formula & case & theory & remark & result \\
\hline
rearranged form of amorphous Si3N4 with NH2 and NH & one impact of a neutral 5 eV Cl atom, incident along the normal, aimed at a point 0.1 Å from the highest Si atom, on a line that passes 0.60 Å from H 0.7 Å above the top and 0.66 Å from N at the top, slab at 0 K, depths below the host's highest atom, negative above it & r²SCAN molecular dynamics & the total energy wasn't well conserved; one trajectory, not a mean; a learned potential made the glass & ΔE$_{pot}$ at 99.2 fs 2.90 eV; ΔE$_{pot}$ at 115.4 fs 2.73 eV; ΔE$_{pot}$ at 156.1 fs 1.00 eV; ΔE$_{pot}$ at 196.1 fs 1.52 eV; ΔE$_{pot}$ at 236.7 fs 0.97 eV; ΔE$_{pot}$ at 277.3 fs 1.36 eV \\
H-passivated Si(111) (initially one H per top-layer Si) with HCl added at a coverage of 5.2 nm⁻² & recoil ejection of SiHCl2 from the surface, 4.954 eV center-of-mass recoil of SiHCl$_2$ along the outward normal, with its Si atom 2.82 Å below the highest atom and 1 Si-Si bond to the substrate, cell area 1.15 nm², T = 0 K, one trajectory & r²SCAN molecular dynamics & - & ΔE$_{pot}$ at 346.19 fs 3.86 eV; ΔE$_{pot}$ at 477.92 fs 3.80 eV \\
fluorinated m-HfO$_2$($\bar{1}$11) holding 18.3 F/nm², after 4.6/nm² exchanges of O for 2 F & one impact of a neutral 50 eV Ar atom, normally incident, aimed 0.85 Å from F at depth 2.1 Å and 1.61 Å from Hf at depth 2.9 Å, substrate temperature 0 K, depths relative to the highest substrate atom, negative above it & r²SCAN molecular dynamics & one trajectory, not a mean & ΔE$_{pot}$ at 25.7 fs 12.45 eV; ΔE$_{pot}$ at 26.7 fs 12.60 eV; ΔE$_{pot}$ at 48.5 fs 21.11 eV; ΔE$_{pot}$ at 89 fs 28.54 eV; ΔE$_{pot}$ at 202.4 fs 21.98 eV; ΔE$_{pot}$ at 274.3 fs 19.93 eV \\